the gas-phase dissociative ionization e⁻ + CH2BrI → CH2Br + I⁺ + 2 e⁻ by PBE0-D3(BJ)//ωB97X-D3(BJ) => thermodynamic energy threshold E_thr at 0 K 12.48 eV
dissociative electron attachment to gas-phase WOCl4(C2H4) yielding Cl⁻ and WOCl3(C2H4) by r2SCAN-D4//ωB97X-D3(BJ) (remark: not checked against measurements) => thermodynamic energy threshold E_thr at 0 K -0.66 eV
the gas-phase dissociative electron attachment e⁻ + Si(SiMe3)Cl3 → Si(SiMe3)Cl2⁻ + Cl by r2SCAN-D4//ωB97X-D3(BJ) (remark: not checked against measurements) => thermodynamic energy threshold E_thr at 0 K 2.55 eV
reaction GaFCl2(g) + e⁻ → GaFCl⁺(g) + Cl(g) + 2e⁻ by PBE0-D3(BJ)//ωB97X-D3(BJ) (remark: not checked against measurements) => thermodynamic energy threshold E_thr at 0 K 12.73 eV
gas-phase dissociative ionization e⁻ + OEt → C2H5⁺ + O + 2 e⁻, parent molecule: ethoxyl radical by PBE0-D3(BJ)//ωB97X-D3(BJ) (remark: not checked against measurements; a structure keeps a stray imaginary mode) => thermodynamic energy threshold E_thr at 0 K 12.15 eV
dissociative electron ionisation of an isolated BrCN molecule giving neutral CBr, N⁺ and 2 outgoing electrons, parent molecule: cyanogen bromide by ωB97M-V//ωB97X-D3(BJ) => thermodynamic energy threshold E_thr at 0 K 22.62 eV
gas-phase ion-pair dissociation e⁻ + C2H5Cl → C2H5⁺ + Cl⁻ + e⁻, parent molecule: chloroethane by r2SCAN-D4//ωB97X-D3(BJ) (remark: not checked against measurements) => thermodynamic energy threshold E_thr at 0 K 8.13 eV
the gas-phase ion-pair formation e⁻ + RuOI → RuO⁺ + I⁻ + e⁻ by r2SCAN-D4//ωB97X-D3(BJ) (remark: not checked against measurements; a ground state's spin is unsure) => thermodynamic energy threshold E_thr at 0 K 8.75 eV
gas-phase ion-pair formation e⁻ + SnMe3(NHtBu) → SnMe3⁻ + NHtBu⁺ (rearranged) + e⁻ by r2SCAN-D4//ωB97X-D3(BJ) (remark: not checked against measurements) => thermodynamic energy threshold E_thr at 0 K 6.31 eV
dissociative electron ionisation of an isolated MnO2F molecule giving neutral MnOF, O⁺ and 2 outgoing electrons by ωB97M-V//ωB97X-D3(BJ) (remark: not checked against measurements; unsure, as CCSD(T) disagrees; a ground state's spin is unsure; spin-contaminated) => thermodynamic energy threshold E_thr at 0 K 16.97 eV
gas-phase dissociative ionization e⁻ + ZnMe(CH2tBu) → ZnMe + CH2tBu⁺ (rearranged) + 2 e⁻ by r2SCAN-D4//ωB97X-D3(BJ) (remark: not checked against measurements) => thermodynamic energy threshold E_thr at 0 K 9.27 eV
reaction SiFI(g) + e⁻ → SiI⁺(g) + F(g) + 2e⁻ by r2SCAN-D4//ωB97X-D3(BJ) (remark: not checked against measurements) => thermodynamic energy threshold E_thr at 0 K 13.40 eV
dissociative electron attachment to gas-phase CF2Cl2 yielding Cl⁻ and CF2Cl by B2GP-PLYP-D3(BJ)//ωB97X-D3(BJ) (remark: not checked against measurements) => thermodynamic energy threshold E_thr at 0 K -0.18 eV
the gas-phase dissociative electron attachment e⁻ + SiMe3(NCO) → SiMe3 + NCO⁻ by ωB97M-V//ωB97X-D3(BJ) (remark: not checked against measurements) => thermodynamic energy threshold E_thr at 0 K 1.94 eV
gas-phase ion-pair formation e⁻ + AlHMe2 → AlHMe⁺ + CH3⁻ + e⁻ by B2GP-PLYP-D3(BJ)//ωB97X-D3(BJ) (remark: not checked against measurements) => thermodynamic energy threshold E_thr at 0 K 10.05 eV
gas-phase dissociative ionization e⁻ + Cu(dmap) → Cu + dmap⁺ (rearranged) + 2 e⁻, dmap: 1-dimethylamino-2-propoxo by PBE0-D3(BJ)//ωB97X-D3(BJ) (remark: not checked against measurements) => thermodynamic energy threshold E_thr at 0 K 7.74 eV
gas-phase DEA channel Ga(NCO)3 + e⁻ → Ga(NCO)2⁻ + NCO by ωB97M-V//ωB97X-D3(BJ) (remark: not checked against measurements) => thermodynamic energy threshold E_thr at 0 K 0.96 eV
the gas-phase dissociative electron attachment e⁻ + B2Br4 → BBr2BBr⁻ + Br, parent molecule: diboron tetrabromide by r2SCAN-D4//ωB97X-D3(BJ) (remark: not checked against measurements; a ground state's spin is unsure) => thermodynamic energy threshold E_thr at 0 K 2.26 eV
electron-impact production of F⁺ from gaseous ZnF with neutral Zn and 2 free electrons in the final state by CCSD(T)//ωB97X-D3(BJ) (remark: not checked against measurements) => thermodynamic energy threshold E_thr at 0 K 20.27 eV
gas-phase electron-impact dissociative ionization B(NH2) + e⁻ → B⁺ + NH2 + 2e⁻ by PBE0-D3(BJ)//ωB97X-D3(BJ) (remark: not checked against measurements) => thermodynamic energy threshold E_thr at 0 K 14.18 eV
the gas-phase dissociative electron attachment e⁻ + SiF2(OiPr) → SiF(OiPr)⁻ + F by ωB97M-V//ωB97X-D3(BJ) (remark: not checked against measurements) => thermodynamic energy threshold E_thr at 0 K 4.40 eV
gas-phase dissociative electron attachment e⁻ + SiHEt2 → SiEt2 + H⁻ by CCSD(T)//ωB97X-D3(BJ) (remark: not checked against measurements) => thermodynamic energy threshold E_thr at 0 K 2.06 eV
gas-phase dissociative electron attachment e⁻ + MoO2Cl(OEt) → MoO2(OEt) + Cl⁻ by r2SCAN-D4//ωB97X-D3(BJ) (remark: not checked against measurements) => thermodynamic energy threshold E_thr at 0 K 0.88 eV
gas-phase dissociative ionization e⁻ + Ga(tBu)3 → Ga(tBu)2⁺ + tBu + 2 e⁻ by PBE0-D3(BJ)//ωB97X-D3(BJ) (remark: not checked against measurements) => thermodynamic energy threshold E_thr at 0 K 7.87 eV
gas-phase ion-pair dissociation e⁻ + IrO2(OH)2 → IrO(OH)2⁺ + O⁻ + e⁻ by ωB97M-V//ωB97X-D3(BJ) (remark: not checked against measurements) => thermodynamic energy threshold E_thr at 0 K 10.80 eV
gas-phase ion-pair dissociation e⁻ + C2F4 → C2F3⁺ + F⁻ + e⁻, parent molecule: tetrafluoroethylene by ωB97M-V//ωB97X-D3(BJ) (remark: not checked against measurements; a ground state's spin is unsure) => thermodynamic energy threshold E_thr at 0 K 12.03 eV
gas-phase DEA channel GeH2(CO) + e⁻ → GeH2⁻ + CO by r2SCAN-D4//ωB97X-D3(BJ) (remark: not checked against measurements) => thermodynamic energy threshold E_thr at 0 K -0.24 eV
e + BF → B+ + F- + e (ion-pair production, gas phase) by CCSD(T)//ωB97X-D3(BJ) (remark: not checked against measurements) => thermodynamic energy threshold E_thr at 0 K 12.64 eV
the gas-phase dissociative ionization e⁻ + IrCl2Br2 → IrCl2Br⁺ + Br + 2 e⁻ by r2SCAN-D4//ωB97X-D3(BJ) (remark: not checked against measurements; a ground state's spin is unsure) => thermodynamic energy threshold E_thr at 0 K 11.09 eV
dissociative electron attachment to gas-phase FeOBr2 yielding O⁻ and FeBr2 by B2GP-PLYP-D3(BJ)//ωB97X-D3(BJ) (remark: not checked against measurements; spin-contaminated) => thermodynamic energy threshold E_thr at 0 K 0.03 eV
the gas-phase dissociative electron attachment e⁻ + RuMeF3 → RuMeF2 + F⁻ by CCSD(T)//ωB97X-D3(BJ) (remark: not checked against measurements; a ground state's spin is unsure) => thermodynamic energy threshold E_thr at 0 K -0.13 eV
the gas-phase ion-pair formation e⁻ + ZnEt(NH2) → ZnEt⁺ + NH2⁻ + e⁻ by B2GP-PLYP-D3(BJ)//ωB97X-D3(BJ) (remark: not checked against measurements) => thermodynamic energy threshold E_thr at 0 K 9.82 eV